{"compound": "freestanding (010)-oriented monoclinic HfO2 (P21/c) thin film with a thickness of 6 cation layers", "system": "pristine surface, (2×1) cell", "method": "r2SCAN+rVV10", "remark": "this method missed its lab check", "deviation of the cation interplanar spacing d_1,2 from its bulk value (planes indexed from the surface, averaged over the two film surfaces) [%]": -8.2, "deviation of the cation interplanar spacing d_2,3 from its bulk value (planes indexed from the surface, averaged over the two film surfaces) [%]": 2.0, "deviation of the cation interplanar spacing d_3,4 from its bulk value (planes indexed from the surface, averaged over the two film surfaces) [%]": -0.8}
{"compound": "3-cation-layer free-standing (110) slab of NaCl-type MgO (Fm-3m)", "system": "clean slab", "method": "r2SCAN+rVV10", "remark": "this method missed its lab check", "deviation of the cation interplanar spacing d_1,2 from its bulk value (planes indexed from the surface, averaged over the two film surfaces) [%]": -6.6}